Calculations on trigonal CaMgCu$_2$P$_2$(11-20) in P-3m1 (film thickness 5.9 Å) with LDA yield a density of states within about 0.2 eV of the Fermi level of 0.125 states/eV per atom.